Simulation summary

With r²SCAN+rVV10, we obtain for an isolated Zn adatom on a 1T-PtSe₂ monolayer (remark: this method missed its lab check on barriers) a surface migration energy by the hopping mechanism, easiest direction of 0.109 eV.
With r²SCAN+rVV10, we obtain for a W adatom on Pt(100) (remark: this method missed its lab check on barriers; a lower site may have been missed; the adatom is metastable, as it's lower once it enters or rearranges the surface; it may sink or react before it hops) a surface migration energy by the hopping mechanism, easiest direction of 2.381 eV and an exchange diffusion barrier with a surface atom of 0.078 eV.
With RPBE, we obtain for a single W adatom on the Cu_0.75Au_0.25 top layer of Cu(111) (remark: not checked against measurements; the added element's arrangement is assumed) a surface migration energy by the hopping mechanism, easiest direction of 0.194 eV and an exchange diffusion barrier with a surface atom of 0.614 eV.
Calculations on an individual S atom on an uncovered InAs(110) substrate with rev-vdW-DF2 (remark: the same calculation in r2SCAN+rVV10 missed its lab check on barriers) yield a surface migration energy by the hopping mechanism, easiest direction of 0.819 eV and a ΔE_hop, second easiest direction of 0.857 eV.
With DFT (PBEsol), we obtain for a single Sn adatom on Rh(100) (remark: the same calculation in r2SCAN+rVV10 missed its lab check on barriers) a surface migration energy by the hopping mechanism, easiest direction of 0.745 eV.
With r²SCAN+rVV10, we obtain for a single Co adatom on Mo(110) with Pt in a quarter of its top layer (remark: not checked against measurements; functionals disagree on its spin; the added element's arrangement is assumed) a surface migration energy by the hopping mechanism, easiest direction of 0.652 eV and an exchange diffusion barrier with a surface atom of 0.913 eV.
With r²SCAN+rVV10, we obtain for a single Co adatom on the Al_0.75Zr_0.25 top layer of Al(111) (remark: not checked against measurements; the adatom is metastable, as it's lower once it enters or rearranges the surface; functionals disagree on its spin; the added element's arrangement is assumed) a surface migration energy by the hopping mechanism, easiest direction of 0.292 eV.